First-principles data

CaBe5P4 (space group R3m) / DFT-r2SCAN / heat of formation: -0.53 eV atom⁻¹
Mo2SiO6 (space group C2/m) / DFT-r2SCAN / magnetic moment: 0.00 Bohr magnetons per atom
Na2GeS3 (space group Cmc2_1) / DFT-r2SCAN / cell volume per atom: 24.9 Å^3/atom
BaSr2MoSe6 (space group P2) / DFT-r2SCAN / D_calc: 5.00 g/cm³ / energy above the convex hull of competing phases: 64 meV/atom / cohesive energy per atom: 4.24 eV atom⁻¹
Ir2Zn3Sn5 (space group P-3) / DFT-r2SCAN / magnetic moment: 0.00 Bohr magnetons per atom
Y2Ge (space group Imma) / DFT-r2SCAN / calculated band-gap energy: 0.00 eV
NbFe2Rh3 (space group P4/mmm) / DFT-r2SCAN / cell volume per atom: 14.0 Å^3/atom
ScTi3Mn4 (space group Im-3m) / DFT-r2SCAN / max. atomic moment: 3.25 Bohr magnetons / magnetic polarization J: 0.69 T / absolute DOS spin polarization at EF: 65 %
ZnMn2UO6 (space group R3) / r²SCAN+U+rVV10 / modulus of elasticity in shear: 42 GPa / E: 116 GPa
Nb2VO4 (space group C2/m) / r²SCAN+U / cell volume per atom: 11.8 Å^3/atom
LiFe3Co3AsP3 (space group P-6m2) / DFT-r2SCAN / bulk modulus K: 159 GPa
CsScO2 (space group Cmce), (010) surface / DFT-r2SCAN / E_surf: 0.16 J m-2
YPdRuO5 (space group Pbam) / DFT-r2SCAN / magnetic moment: 0.00 Bohr magnetons per atom
MgTe (space group Pnnm) / r²SCAN+rVV10 / magnetic moment: 0.00 Bohr magnetons per atom
chromium monoboride (space group Cmcm), (111)-oriented surface / DFT-r2SCAN / E_surf: 2.84 J m-2
ScTiRuO6 (space group P312) / r²SCAN+U / heat of formation: -2.63 eV atom⁻¹